Calculated properties

Calculations on Pt_Al in wurtzite AlN (charge 0, spin 3/2, about C3v symmetry, nucleus: Al with 4 N at 1.89 to 1.91 Å, 5.02 Å from the atom with the most spin) with hybrid DFT (HSE06) yield a quadrupole coupling constant CQ(²⁷Al) of 2.35 MHz, an EFG asymmetry parameter η of 0.00, an atomic spin population (Voronoi partitioning) of 0.004 electrons, an atomic s spin population ρs (PAW sphere) of 0.001 electrons, a p-projected spin magnetization within the atom's PAW sphere of 0.002 electrons and a d-projected spin magnetization within the atom's PAW sphere of 0.001 electrons.